First-principles data

We ran DFT-r2SCAN on Hf5TaSi4 (space group P4/m) and found that its N(E_F) is 0.52 per eV per atom.
When orthorhombic ReTaSi (space group Ima2, orthorhombic) is calculated with DFT-r2SCAN, the bulk modulus B_0 is 274 GPa.
We ran DFT-HSE06 on monoclinic NpY2Tl3S6 (space group C2/m, monoclinic) and found that its theoretical E_g^dir is 2.36 eV.
We ran DFT-HSE06 on monoclinic Dy4Te3S4 (space group C2/m, monoclinic) (remark: 4f levels left out) and found that its theoretical VBM–CBM gap is 2.07 eV.